Simulation summary

We ran HISS on Mn8GaGe3 (Amm2) and found that its net moment is 2.75 μB per atom. When SrCrF6(11-20) surface (R-3m) (film thickness 10.7 Å) is calculated with r²SCAN (remark: doubtful: two programs disagree under PBEsol), the net moment is 0.25 μB per atom.